Calculated properties

formula & case & functional & interlayer binding energy of the bilayer [J/m²] \\
\hline
molybdenum(IV) telluride (MoTe2) & 2D sheet, 2L, θ = 180°, Te atop Mo & DFT (LDA) & 0.249 \\
Bi2PbTe4 & 2D sheet, parallel-stacked bilayer with Te directly above non-interfacial Te & rev-vdW-DF2 & 0.330 \\
cadmium diiodide (CdI2) & 2D sheet, parallel-stacked bilayer with I directly above non-interfacial I & PBE+D3(BJ) & 0.214 \\
cadmium dibromide (CdBr2) & 2D sheet, bilayer, parallel stacking, Br over Cd & PBE+D3(BJ) & 0.193 \\